Computed values

an O vacancy in amorphous In-Zn oxide (In:Zn = 5:1), 174-atom sample no. 7 | r2SCAN + transition-state theory (remark: a learned potential made the glass; not checked against measurements; corrected for the glass's own relaxation) | log₁₀(D / cm² s⁻¹) in charge state +2 at 200 °C -11.1
V_O defect in amorphous In-Ga-Zn oxide, In/Ga/Zn = 3/2/1, mean over samples | HSE06 (relaxed in HSE06) + transition-state theory with r2SCAN prefactors (remark: a learned potential made the glass; not checked against measurements) | lg(D / cm² s⁻¹) at 100 °C, Fermi level at EC, with trapping at charge 0 -20.2
interstitial H in non-crystalline In-Ga oxide of metal ratio In:Ga = 1:2, 180-atom sample no. 7 | HSE06 + transition-state theory with r2SCAN prefactors (remark: a learned potential made the glass; the activation energy is too high, to judge by measurements) | log₁₀(D / cm² s⁻¹) in charge state +1 at 100 °C -19.5 | log₁₀(D / cm² s⁻¹) in charge state +1 at 200 °C -15.8 | log₁₀(D / cm² s⁻¹) in charge state +1 at 300 °C -13.4
interstitial H in amorphous In-Sn-Zn oxide (In:Sn:Zn = 3:1:2), mean over samples | DD-PBE0 + transition-state theory with r2SCAN prefactors (remark: a learned potential made the glass; the activation energy is too high, to judge by measurements on In-Ga-Zn oxides) | log₁₀(D / cm² s⁻¹) in charge state +1 at 100 °C -16.7 | log₁₀(D / cm² s⁻¹) in charge state +1 at 200 °C -13.6 | log₁₀(D / cm² s⁻¹) in charge state +1 at 300 °C -11.6 | log₁₀(D / cm² s⁻¹) in charge state +1 at 400 °C -10.2
interstitial H in non-crystalline Sn-Zn oxide of metal ratio Sn:Zn = 1:1, 155-atom sample no. 3 | HISS + transition-state theory with r2SCAN prefactors (remark: a learned potential made the glass; the activation energy is too high, to judge by measurements on In-Ga-Zn oxides) | log₁₀(D / cm² s⁻¹) in charge state +1 at 100 °C -17.1 | log₁₀(D / cm² s⁻¹) in charge state +1 at 200 °C -13.7 | log₁₀(D / cm² s⁻¹) in charge state +1 at 300 °C -11.6 | log₁₀(D / cm² s⁻¹) in charge state +1 at 400 °C -10.2
H interstitial in 3:1:1 (In:Ga:Zn) amorphous In-Ga-Zn oxide, 168-atom sample no. 7 | HSE06 (relaxed in HSE06) + transition-state theory with r2SCAN prefactors (remark: a learned potential made the glass; the activation energy is too high, to judge by measurements) | log₁₀(D / cm² s⁻¹) in charge state +1 at 100 °C -17.3 | log₁₀(D / cm² s⁻¹) in charge state +1 at 200 °C -13.8 | log₁₀(D / cm² s⁻¹) in charge state +1 at 300 °C -11.6
interstitial H in non-crystalline In-W oxide of metal ratio In:W = 5:1, 165-atom sample no. 2 | DD-PBE0 + transition-state theory with r2SCAN prefactors (remark: a learned potential made the glass; the activation energy is too high, to judge by measurements on In-Ga-Zn oxides) | log₁₀(D / cm² s⁻¹) in charge state +1 at 100 °C -23.5 | log₁₀(D / cm² s⁻¹) in charge state +1 at 200 °C -18.7 | log₁₀(D / cm² s⁻¹) in charge state +1 at 300 °C -15.6 | log₁₀(D / cm² s⁻¹) in charge state +1 at 400 °C -13.5
interstitial H in non-crystalline In-Hf oxide of metal ratio In:Hf = 5:1, mean over samples | r2SCAN + transition-state theory (remark: a learned potential made the glass; the activation energy is too high, to judge by measurements on In-Ga-Zn oxides) | log₁₀(D / cm² s⁻¹) in charge state +1 at 100 °C -17.3 | log₁₀(D / cm² s⁻¹) in charge state +1 at 200 °C -14.0 | log₁₀(D / cm² s⁻¹) in charge state +1 at 300 °C -11.8 | log₁₀(D / cm² s⁻¹) in charge state +1 at 400 °C -10.2